Compound, Theory, log10 of the rate constant of the forward reaction in s⁻¹ at 200 °C, log10 of the rate constant of the forward reaction in s⁻¹ at 300 °C, log10 of the rate constant of the forward reaction in s⁻¹ at 400 °C
elementary step SiClI2* + * → SiClI* + I* on TaSi2(10-12) with Si termination, harmonic transition-state theory on RPBE//rev-vdW-DF2, 11.4, 11.6, 11.8